- Y4O4BrCl3 (I4mm, tetragonal): PBE volume 20.7 Å³/atom
- InAl2Ga3N6 (P31m, trigonal): SevenNet-l3i5 (machine-learned potential) volume 11.9 Å³/atom